Calculated properties

B-C-Si glass (21 at.% C and 7 at.% Si, balance B, density 2.439 g/cm³) was studied in r2SCAN+rVV10 (remark: a learned potential made the glass), where its tensile modulus equals 306.486 GPa, its bond length (mean) equals 1.760 Å, its ΔE$_{form}$ equals 0.248 eV atom⁻¹ and its p equals -2.849 GPa. Within r2SCAN+rVV10, Si-N glass (34 at.% N, balance Si, density 2.391 g/cm³) (remark: a learned potential made the glass) is found to have a tensile modulus of 143.542 GPa, a mean coordination of 3.573, a bond length (mean) of 2.036 Å, a ΔE$_{form}$ of -0.438 eV atom⁻¹ and a p of -5.260 GPa. Si$_{0.52}$H$_{0.38}$O$_{0.1}$ glass (density 1.826 g/cm³) was studied in r2SCAN+rVV10 (remark: a learned potential made the glass), where its tensile modulus equals 46.149 GPa, its mean coordination equals 3.672, its bond length (mean) equals 2.197 Å, its ΔE$_{form}$ equals -0.299 eV atom⁻¹ and its p equals 0.899 GPa. Within r2SCAN+rVV10, carbon-hydrogen glass (63 at.% C and 37 at.% H, density 2.652 g/cm³) (remark: a learned potential made the glass) is found to have a tensile modulus of 484.805 GPa, a mean coordination of 3.781, a bond length (mean) of 1.499 Å, a ΔE$_{form}$ of 0.302 eV atom⁻¹ and a p of 32.818 GPa. Within r2SCAN+rVV10, Si-N glass (28 at.% N, balance Si, density 2.661 g/cm³) (remark: a learned potential made the glass) is found to have a tensile modulus of 157.582 GPa, a mean coordination of 3.723, a bond length (mean) of 2.078 Å, a ΔE$_{form}$ of -0.320 eV atom⁻¹ and a p of 1.634 GPa. B$_{0.78}$N$_{0.22}$ glass (density 2.094 g/cm³) was studied in r2SCAN+rVV10 (remark: a learned potential made the glass), where its tensile modulus equals 224.155 GPa, its mean coordination equals 4.472, its bond length (mean) equals 1.684 Å, its ΔE$_{form}$ equals -0.227 eV atom⁻¹ and its p equals -1.982 GPa. Within r2SCAN+rVV10, amorphous N54Si46 at 2.964 g/cm³ (remark: a learned potential made the glass) is found to have a tensile modulus of 260.292 GPa, a bond length (mean) of 1.793 Å, a ΔE$_{form}$ of -0.983 eV atom⁻¹ and a p of -4.132 GPa. silicon-nitrogen-hydrogen glass (33 at.% Si, 34 at.% N and 33 at.% H, density 2.210 g/cm³) was studied in r2SCAN+rVV10 (remark: a learned potential made the glass), where its tensile modulus equals 101.677 GPa, its bond length (mean) equals 1.750 Å, its ΔE$_{form}$ equals -0.663 eV atom⁻¹ and its p equals 0.399 GPa. Within r2SCAN+rVV10, silicon-nitrogen-hydrogen glass (51 at.% Si, 18 at.% N and 31 at.% H, density 1.991 g/cm³) (remark: a learned potential made the glass) is found to have a tensile modulus of 73.800 GPa, a bond length (mean) of 2.082 Å, a ΔE$_{form}$ of -0.207 eV atom⁻¹ and a p of -0.531 GPa. silicon-carbon-nitrogen-hydrogen glass (13 at.% Si, 43 at.% C, 15 at.% N and 29 at.% H, density 1.940 g/cm³) was studied in r2SCAN+rVV10 (remark: a learned potential made the glass), where its tensile modulus equals 98.569 GPa, its mean coordination equals 3.274, its bond length (mean) equals 1.603 Å, its ΔE$_{form}$ equals -0.089 eV atom⁻¹ and its p equals 0.865 GPa. C$_{0.54}$B$_{0.46}$ glass (density 2.424 g/cm³) was studied in r2SCAN+rVV10 (remark: a learned potential made the glass), where its tensile modulus equals 308.838 GPa, its mean coordination equals 3.817, its bond length (mean) equals 1.597 Å, its ΔE$_{form}$ equals 0.374 eV atom⁻¹ and its p equals 0.426 GPa. Within r2SCAN+rVV10, silicon-carbon-hydrogen glass (25 at.% Si, 35 at.% C and 40 at.% H, density 1.573 g/cm³) (remark: a learned potential made the glass) is found to have a tensile modulus of 63.583 GPa, a bond length (mean) of 1.883 Å, a ΔE$_{form}$ of 0.004 eV atom⁻¹ and a p of -2.313 GPa. Within r2SCAN+rVV10, B-C-Si glass (38 at.% C and 10 at.% Si, balance B, density 2.845 g/cm³) (remark: a learned potential made the glass) is found to have a tensile modulus of 387.280 GPa, a bond length (mean) of 1.713 Å, a ΔE$_{form}$ of 0.306 eV atom⁻¹ and a p of 12.421 GPa. Within r2SCAN+rVV10, silicon-boron-carbon-hydrogen glass (14 at.% Si, 52 at.% B, 14 at.% C and 20 at.% H, density 2.063 g/cm³) (remark: a learned potential made the glass) is found to have a tensile modulus of 159.267 GPa, a mean coordination of 4.971, a bond length (mean) of 1.824 Å, a ΔE$_{form}$ of 0.190 eV atom⁻¹ and a p of -0.232 GPa. Within r2SCAN+rVV10, amorphous Si64B36 at 2.424 g/cm³ (remark: a learned potential made the glass) is found to have a tensile modulus of 150.766 GPa, a mean coordination of 4.597, a bond length (mean) of 2.120 Å, a ΔE$_{form}$ of 0.310 eV atom⁻¹ and a p of 0.052 GPa. B$_{0.68}$N$_{0.32}$ glass (density 3.021 g/cm³) was studied in r2SCAN+rVV10 (remark: a learned potential made the glass), where its tensile modulus equals 559.355 GPa, its mean coordination equals 4.495, its bond length (mean) equals 1.643 Å, its ΔE$_{form}$ equals -0.433 eV atom⁻¹ and its p equals 10.431 GPa. amorphous Si44H35N21 at 2.354 g/cm³ was studied in r2SCAN+rVV10 (remark: a learned potential made the glass), where its tensile modulus equals 113.525 GPa, its bond length (mean) equals 1.965 Å, its ΔE$_{form}$ equals -0.286 eV atom⁻¹ and its p equals 5.509 GPa. amorphous Si94H6 at 2.192 g/cm³ was studied in r2SCAN+rVV10 (remark: a learned potential made the glass), where its tensile modulus equals 107.434 GPa, its bond length (mean) equals 2.371 Å, its ΔE$_{form}$ equals 0.269 eV atom⁻¹ and its p equals -1.502 GPa. carbon-hydrogen glass (52 at.% C and 48 at.% H, density 1.693 g/cm³) was studied in r2SCAN+rVV10 (remark: a learned potential made the glass), where its tensile modulus equals 96.185 GPa, its mean coordination equals 3.470, its bond length (mean) equals 1.490 Å, its ΔE$_{form}$ equals 0.097 eV atom⁻¹ and its p equals 5.448 GPa. Within r2SCAN+rVV10, carbon-hydrogen glass (68 at.% C and 32 at.% H, density 1.887 g/cm³) (remark: a learned potential made the glass) is found to have a tensile modulus of 134.487 GPa, a mean coordination of 3.220, a bond length (mean) of 1.434 Å, a ΔE$_{form}$ of 0.213 eV atom⁻¹ and a p of 3.675 GPa. B-N-Si-C glass (27 at.% N, 18 at.% Si and 6 at.% C, balance B, density 2.467 g/cm³) was studied in r2SCAN+rVV10 (remark: a learned potential made the glass), where its tensile modulus equals 227.770 GPa, its mean coordination equals 3.957, its bond length (mean) equals 1.733 Å, its ΔE$_{form}$ equals -0.300 eV atom⁻¹ and its p equals -1.324 GPa. SiN glass (atomic ratio Si:N = 75:25, density 2.651 g/cm³) was studied in r2SCAN+rVV10 (remark: a learned potential made the glass), where its tensile modulus equals 151.936 GPa, its mean coordination equals 3.747, its bond length (mean) equals 2.107 Å, its ΔE$_{form}$ equals -0.251 eV atom⁻¹ and its p equals 2.337 GPa. silicon-hydrogen glass (67 at.% Si and 33 at.% H, density 2.182 g/cm³) was studied in r2SCAN+rVV10 (remark: a learned potential made the glass), where its tensile modulus equals 86.332 GPa, its mean coordination equals 4.000, its bond length (mean) equals 2.323 Å, its ΔE$_{form}$ equals 0.224 eV atom⁻¹ and its p equals 5.010 GPa. Within r2SCAN+rVV10, amorphous B55H45 at 1.864 g/cm³ (remark: a learned potential made the glass) is found to have a tensile modulus of 162.662 GPa, a mean coordination of 6.302, a bond length (mean) of 1.755 Å, a ΔE$_{form}$ of 0.104 eV atom⁻¹ and a p of 20.832 GPa. Within r2SCAN+rVV10, silicon-carbon-hydrogen glass (41 at.% Si, 27 at.% C and 32 at.% H, density 2.045 g/cm³) (remark: a learned potential made the glass) is found to have a tensile modulus of 100.172 GPa, a bond length (mean) of 1.967 Å, a ΔE$_{form}$ of 0.081 eV atom⁻¹ and a p of -1.843 GPa. amorphous Si82N13C5 at 2.309 g/cm³ was studied in r2SCAN+rVV10 (remark: a learned potential made the glass), where its tensile modulus equals 124.344 GPa, its bond length (mean) equals 2.216 Å, its ΔE$_{form}$ equals 0.057 eV atom⁻¹ and its p equals -3.668 GPa. silicon-carbon-nitrogen-hydrogen glass (29 at.% Si, 14 at.% C, 27 at.% N and 30 at.% H, density 2.212 g/cm³) was studied in r2SCAN+rVV10 (remark: a learned potential made the glass), where its tensile modulus equals 123.883 GPa, its bond length (mean) equals 1.792 Å, its ΔE$_{form}$ equals -0.489 eV atom⁻¹ and its p equals -1.887 GPa. Within r2SCAN+rVV10, amorphous Si58N26H16 at 2.060 g/cm³ (remark: a learned potential made the glass) is found to have a tensile modulus of 92.950 GPa, a mean coordination of 3.651, a bond length (mean) of 2.056 Å, a ΔE$_{form}$ of -0.315 eV atom⁻¹ and a p of -2.120 GPa. Within r2SCAN+rVV10, amorphous Si57C43 at 2.589 g/cm³ (remark: a learned potential made the glass) is found to have a tensile modulus of 213.096 GPa, a bond length (mean) of 1.993 Å, a ΔE$_{form}$ of 0.227 eV atom⁻¹ and a p of -8.797 GPa. SiC glass (atomic ratio Si:C = 50:50, density 2.539 g/cm³) was studied in r2SCAN+rVV10 (remark: a learned potential made the glass), where its tensile modulus equals 233.683 GPa, its bond length (mean) equals 1.940 Å, its ΔE$_{form}$ equals 0.244 eV atom⁻¹ and its p equals -12.786 GPa. silicon-carbon-nitrogen-hydrogen glass (40 at.% Si, 19 at.% C, 30 at.% N and 11 at.% H, density 2.540 g/cm³) was studied in r2SCAN+rVV10 (remark: a learned potential made the glass), where its tensile modulus equals 202.381 GPa, its bond length (mean) equals 1.823 Å, its ΔE$_{form}$ equals -0.462 eV atom⁻¹ and its p equals -5.727 GPa. silicon-boron-hydrogen glass (73 at.% Si, 11 at.% B and 16 at.% H, density 2.262 g/cm³) was studied in r2SCAN+rVV10 (remark: a learned potential made the glass), where its tensile modulus equals 107.903 GPa, its mean coordination equals 4.102, its bond length (mean) equals 2.276 Å, its ΔE$_{form}$ equals 0.258 eV atom⁻¹ and its p equals 1.148 GPa.